DFT results

YC [C2/m, no. 12] was studied in vdW-DF3-opt2, where its ΔEf equals -0.34 eV per atom.

CaC2-type BaO2 was studied in rev-vdW-DF2, where its ΔEf equals -2.09 eV per atom. When BaO2 (I4/mmm) is measured, the formation enthalpy is -629.7 kJ/mol, or -2.175 eV/atom (298 K).

MgMnB4 [Cmmm, no. 65] was studied in r²SCAN, where its ΔEf equals -0.29 eV per atom.

Within r²SCAN, Zn2GeSiN4 [I-4] is found to have a ΔEf of -0.63 eV per atom.

CsZnBi2 [I4/mmm, no. 139] was studied in r²SCAN, where its ΔEf equals -0.25 eV per atom.

ScAlN2 [Pna21, no. 33] was studied in HSEsol, where its ΔEf equals -1.71 eV per atom.

MgTiTaN3 [C2/m, no. 12] was studied in r²SCAN, where its ΔEf equals -1.49 eV per atom.

ZnHf4Se8 [F-43m, no. 216] was studied in r2SCAN+rVV10, where its ΔEf equals -1.40 eV per atom.

Within r2SCAN+U, BaCu14O8 [P3121, no. 152] is found to have a ΔEf of -0.76 eV per atom.

Within r2SCAN+rVV10, Ba8CdSnSb6O24 [I-4m2, no. 119] is found to have a ΔEf of -2.36 eV per atom.

BaBiO2I [I41/amd, no. 141] was studied in HSE06+D3, where its ΔEf equals -1.96 eV per atom.

Mg2MnTi3O8 [R-3m, no. 166] was studied in r²SCAN, where its ΔEf equals -2.96 eV per atom.

Na2Ca5Si4S8 [P-3m1] was studied in r2SCAN+rVV10, where its ΔEf equals -1.56 eV per atom.

POF3 [R3m, no. 160] was studied in HSE06+D3, where its ΔEf equals -2.56 eV per atom.

BaLa4Si3O13 [P-3, no. 147] was studied in r²SCAN, where its ΔEf equals -3.54 eV per atom.

Within r²SCAN, CaSi2 [P63/mmc, no. 194] is found to have a ΔEf of -0.35 eV per atom. As measured, CaSi2 (R-3m) has a formation enthalpy of -151.04 kJ/mol.